HfCp2Me2 adsorbed on Si(100)-(2×1), with one Cl on each dimer atom, coverage 0.85 per nm², reacted: split into HfC11H13Cl (with Cl from the surface, unbound) and CH3 (on Si), 1 Hf-C bond opened
functional: r2SCAN+rVV10
remark: not checked against measurements; other products may be lower
reactive adsorption energy relative to the gas-phase molecule (negative = exothermic): -1.95 eV